Pb2(BO3)Br (space group P321), electrons | r²SCAN + SOC | Seebeck coefficient α for a doping density of 1e+18/cm³ at 900 K -741 μV K⁻¹ | Seebeck coefficient α for a doping density of 1e+19/cm³ at 900 K -542 μV K⁻¹ | Seebeck coefficient α for a doping density of 1e+20/cm³ at 900 K -345 μV K⁻¹ | Seebeck coefficient α for a doping density of 1e+21/cm³ at 900 K -155 μV K⁻¹